Crystal; Symmetry; Functional; Remark; Bulk modulus [GPa]
CdWN2; P63/mmc; PET-OMAD-S (machine-learned potential); -; 220
GdYIr₃Ga; R3m; DFT (r2SCAN); -; 173
LaZnSn₂; P4/nmm; hybrid DFT (HSE06); -; 59
Ti5Nb; P-62m; PET-OMAD-S (machine-learned potential); doubtful: the cell is unstable against strain in DFT; 116